crystal & space group & system & theory & remark & result \\
\hline
AuAsTe & C2/m, #12 & - & mTASK & - & density of states within about 0.2 eV of the Fermi level 0.217 states/eV per atom \\
cotunnite-type calcium fluoride & - & Ce at the Ca position (Ce_{Ca}), substitution level 1/8 & PBEsol & - & lattice constant a 5.993 Å; lattice constant b 3.598 Å; lattice constant c 7.047 Å; mean distance from the doped site to its 7 nearest neighbours 2.462 Å; change in volume per atom 3.836 % \\
Tl2SeI4 & I4/mmm & - & PBEsol & - & hole mass (harmonic mean over directions) 0.582 m_e; shear modulus (Hill average) 7.24 GPa; Young's modulus (Hill average) 18.54 GPa; elastic constant C11 29.66 GPa; elastic constant C12 8.21 GPa \\
Cs5AuAs2 & R-3m & (11-20) surface, 9.2 Å film & HSE06 & - & calculated band gap 0.4 eV \\
Ni5Ti & Cmmm, #65 & - & PBEsol & - & bulk modulus 220 GPa \\
SrPdF4 & I4/mcm & K substituting for Sr, 1 in 4 & HSE06 & - & calculated widest gap near the Fermi level 2.691 eV; calculated gap between filled and empty levels 0.000 eV; net spin moment of the cell 1 μB; largest spin moment on one atom 0.287 μB \\
Al2GaHf & I4/mmm, #139 & - & optPBE-vdW & - & density of states within about 0.4 eV of the Fermi level 0.310 states/eV per atom \\
WCrB2 & I4_1md, #109 & - & BEEF-vdW & - & density of states within about 0.4 eV of the Fermi level 0.559 states/eV per atom; energy of mixing from CrB and WB in the I41/amd structure 6.067 meV/atom \\
Sn5SiGe6 & P1, #1 & Bi at the Sn position (Bi_{Sn}) (next to 3 Ge and 1 Sn), substitution level 1/10 & PET-MAD-S 1.6 (machine-learned potential) & - & substitution energy 0.6 eV \\
Ag3PTe2S2 & Pc, #7 & - & PET-OMat-S (machine-learned potential) & doubtful: the cell and its end members may not have kept one structure & energy of mixing from Ag3PS4 and Ag3PTe4 in the Pmn21 structure 11.81 meV/atom \\
ordered Ga0.5Al1.5NAs & P3m1, #156 & Ge at the As position (Ge_{As}) (next to 4 Al), substitution level 1/8 & HSE06 & - & density of states within about 0.4 eV of the Fermi level 0.094 states/eV per atom \\
Mg2HgSnS3Te & Imm2, #44 & - & PET-OMat-S (machine-learned potential) & doubtful: the cell and its end members may not have kept one structure & energy of mixing from Hg2Mg2S3Te and Sn2Mg2S3Te in the P4mm structure 6.737 meV/atom \\
trirutile VTa2O6 & - & P at the O position (P_{O}) (site 2 of 2), substitution level 1/24 & r²SCAN & not the ground state & substitution energy 6.9 eV \\
(100) In2Pd3As surface & Cmc2_1, #36 & film thickness 11.6 Å & HISS & - & work function 4.3 eV \\
(110) AuNaC2 surface & P4/mmm, #123 & film thickness 13.1 Å & HSE06 & - & calculated band gap 2.3 eV \\
Sc2Ru3In & Cmmm & (100) surface, 4.4 Å film & HSE06 & - & work function 3.8 eV \\
(010) ordered Ba0.5Ca0.5O surface & Pnma, #62 & film thickness 3.7 Å & HSEsol & - & electron affinity 0.8 eV \\
LaAu2ZnGa & I-4m2 & (100) surface, 6.5 Å film & PBEsol & - & density of states within about 0.2 eV of the Fermi level 0.673 states/eV per atom \\
Co7Ti4Ge6 & Im-3m, #229 & Sn at the Co position (Sn_{Co}) (6-fold site), substitution level 1/14 & MVS & doubtful & net spin moment of the cell 15.91 μB \\
Pt4HfSe10 & P-3m1, #164 & neutral vacant Se site (Va_{Se}) (site 1 of 5), 45 atoms per supercell & rev-vdW-DF2 & - & density of states within about 0.4 eV of the Fermi level 0.233 states/eV per atom \\
Rh6HfSi4 & P-6m2, #187 & Ru at the Rh position (Ru_{Rh}) (5-fold site), substitution level 1/18 & PBEsol & - & density of states within about 0.4 eV of the Fermi level 0.407 states/eV per atom \\
ordered Pt3Al0.25Ga0.75 & P-42m, #111 & - & r²SCAN & - & calculated band gap 0.0 eV \\
ordered In0.125Ga0.875As0.25Sb0.75 & P1, #1 & neutral vacant Sb site (Va_{Sb}) (site 2 of 6), vs. pure elements, 32 atoms/cell & PET-MAD-S 1.6 (machine-learned potential) & - & formation energy 3.5 eV \\
ordered Sn0.125Ge0.25Si0.625 & Pm, #6 & P at the Ge position (P_{Ge}) (next to 3 Si and 1 Sn), substitution level 1/8 & GAM & doubtful: it includes the strain energy of another functional's geometry & substitution energy 0.5 eV \\
pseudobrookite-type aluminium titanate & - & Ru at the Ti position (Ru_{Ti}), substitution level 1/6 & LDA & - & net spin moment of the cell 2 μB; largest spin moment on one atom 1.367 μB \\
SnZrS4 & P2_1/m, #11 & 2D form, 2L & HSE06+D3 & - & electron affinity 5.1 eV \\
CaTi2O4 & Cmcm & - & HSE12 & - & density of states within about 0.4 eV of the Fermi level 0.013 states/eV per atom \\
ordered ScP0.5As0.5 & P4/mmm, #123 & Se at the As position (Se_{As}), substitution level 1/8 & r²SCAN+rVV10 & - & substitution energy -1.2 eV \\
AgCuAl3 & P-3m1 & - & PBEsol & - & volume 16 Å³/atom \\
Au4MnHf & P4/mmm, #123 & Sc at the Hf position (Sc_{Hf}), substitution level 1/4 & r²SCAN & - & substitution energy -0.9 eV \\
PtSeTe & P2_1/m, #11 & - & r²SCAN & - & density of states within about 0.2 eV of the Fermi level 0.311 states/eV per atom \\
FeSb2F8 & C2/m & - & HSE06 & - & calculated band gap 3.9 eV \\